Computed values

According to r²SCAN+D4+SOC, Bi4S4Br2ICl (Fmm2, #42) (remark: doubtful: the cell and its end members may not have kept one structure) has an E_mix (ref. Bi2S2BrI and Bi2S2BrCl, both Pmm2) of 4.998 meV atom⁻¹.